DFT results

| crystal | system | functional | remark | ¹⁷O quadrupole coupling constant (C_Q) [MHz] |
|---|---|---|---|---|
| a-InGaZnO$_4$ | O atom (bonded to 2 In and 1 Ga; 3.68 Å from the defect) at an O vacancy holding two H (charge +2; as one H on metal and a hydroxyl; the missing O was bonded to 2 In, 1 Ga and 1 Zn; nearest metals Ga at 2.0 Å, In at 2.2 Å, Zn at 2.5 Å, In at 2.5 Å and Zn at 3.2 Å) | HSE06 on r²SCAN geometries | such values missed their lab check; a learned potential made the glass | 4.81 |